When AlO6ScSrTi in R3 is calculated with DD-r2SCANH with spin-orbit coupling, the calculated energy gap is 5.89 eV.
When Li8LuScTi4Te13 in P3m1 is calculated with DFT-PBEsol, the shear modulus G is 23 GPa and the Young's modulus of elasticity is 57 GPa.
We ran DFT-r2SCAN on BeFe3Si2Ti3 in P-62m and found that its theoretical density is 5.47 g/cm3, its ΔE vs. competing phases is 50 meV per atom, its cohesive energy is 5.07 eV per atom and its density of states at the Fermi energy is 0.50 per eV per atom.
When V2WO7 in P21/c is calculated with r2SCAN+U+rVV10, the net spin moment is 0.20 Bohr magnetons per atom.
When Ge2O6Pb in P-31m is calculated with DFT-r2SCAN, the ΔE vs. competing phases is 5 meV per atom.
We ran r2SCAN+rVV10 on the (10-14) surface of Cs4HgP2 in R-3m and found that its specific surface energy is 0.29 J m-2.
We ran DFT-r2SCAN on Mo3Ge2 in I-42m (no spin) and found that its volume per atom is 15.5 Å3/atom.
When InMo2N3 in P21 is calculated with r2SCAN+rVV10, the net spin moment is 0.00 Bohr magnetons per atom.